DFT results

amorphous InGaZnO4, In atom (bonded to 5 O at 2.08 to 2.31 Å), defect-free, quenched sample 1 / HSE06 on r²SCAN geometries (remark: such values missed their lab check, which had only other elements; a learned potential made the glass) / ¹¹⁵In nuclear quadrupole coupling constant (C_Q): -276 MHz